{"compound": "ScSi(010) surface reaction cyclo[CH2CH2CH2CH2CH2](ad) → cyclo[CH2CH2CH2CH2CH](ad) + H(ad) (Sc/Si-terminated, axis convention c < a < b)", "method": "harmonic transition-state theory on RPBE//rev-vdW-DF2", "remark": "the reactant is unbound in this method, so this means little", "base-10 logarithm of the forward reaction rate constant in s⁻¹ at 200 °C": 1.2, "base-10 logarithm of the forward reaction rate constant in s⁻¹ at 300 °C": 3.2, "base-10 logarithm of the forward reaction rate constant in s⁻¹ at 400 °C": 4.7}
{"compound": "GaP (F-43m) with Si on 6.25% of the Ga sites (1.5×10²¹ cm⁻³)", "system": "periodic array of neutral dopants, at the undoped r2SCAN lattice, no spin-orbit coupling", "method": "LAK on r2SCAN geometries", "remark": "the same calculation in HSE06 missed its lab check; the sampled k-points may miss some valleys", "optical mass m_opt with the donors replaced by host atoms and jellium at the same free-electron count [m_e]": 0.431, "bare plasma frequency ω_p of the dopant-free host with equally many electrons in jellium [eV]": 2.22}
{"compound": "non-crystalline In–Ga–Zn oxide with [In]:[Ga]:[Zn] = 3:2:1", "system": "O atom (bonded to 3 Ga; 3.90 Å from the defect) at interstitial H (charge +1; as a hydroxyl; nearest metals Ga at 2.4 Å, Zn at 2.7 Å, In at 2.7 Å, Ga at 2.8 Å and In at 3.2 Å)", "method": "HSE06 on r2SCAN geometries", "remark": "such values missed their lab check; a learned potential made the glass", "electric quadrupole coupling constant C_Q of the O-17 nucleus [MHz]": 5.16}
{"compound": "the reaction IrCp(CO)2* + O* → Ir(CO)2* + cyclo[CH(O)CHCHCHCH]* on Ir(100)", "method": "harmonic transition-state theory on rev-vdW-DF2", "remark": "this method missed its lab check on barriers; a much lower path may exist", "log10 of the reverse reaction rate per site in s⁻¹ at unit coverages and 300 °C": 1.1}
{"compound": "zirconium-doped, cation-deficient Al0.75Sc0.25N, hexagonal BN-like polymorph with planarity enforced, 6.25% dopant and 2.08% compensating vacancies on cation sites", "system": "on a wurtzite-phase (0001) template at -3% epitaxial strain, single quasirandom Al32Sc12Zr3N48 supercell", "method": "LDA", "remark": "not checked against measurements", "energy relative to the wz film [meV per formula unit]": 346.7}
{"compound": "the first intermediate in the aqueous cleavage of the Si-N bond of Si(CH3)2(NH2)-NHSiH3 (a cluster model of SiCN) by H2F3⁻", "system": "3 further explicit waters, etchant at 1 mol/L, associative path; at this point: adduct", "method": "B3LYP-D4/C-PCM", "silicon–nitrogen separation along the bond to the leaving group [angstrom]": 1.764, "new-bond length d(Si–F) [angstrom]": 1.759, "angle between the newly bound group and the leaving group at the reaction center [deg]": 89}
{"compound": "hydroxylated (010) surface of β-Ga2O3 with OH densities of 5.8 nm⁻² (terminal) and 5.8 nm⁻² (bridging)", "system": "C atom (in C2F3O2; bonded to 3 F and C) of the adsorbed product of the step OH* + CF3COOH → O2CCF3* + H2O, surface coverage 0.73 nm⁻²", "method": "r2SCAN+rVV10", "remark": "the product may have lower forms", "shortest C–F bond length [angstrom]": 1.33, "d_max(C–F) [angstrom]": 1.34, "bond length d(C-C) [angstrom]": 1.54, "perpendicular height above the outermost heavy atom of the adsorbate-free substrate [angstrom]": 2.0}
{"compound": "zinc-blende AlAs", "space_group": "F-43m", "system": "Ti on Al's site, net spin 1 μB at charge 0 and 2 μB at charge -1", "method": "DD-r2SCAN", "ε(0/−1) − E_v [eV]": 1.76, "E_c − ε(0/−1) [eV]": 0.59}